Simulation summary

Within HSE06 at r2SCAN's lattice, the oxygen-hydrogen pair (Oᵢ–Hᵢ) in 4H-SiC (polytype 4H, total charge Q = +1, local symmetry Cs) is found to have a bond length H-C (at the defect) of 1.091 Å and a bond length O-C (at the defect) of 1.406 Å.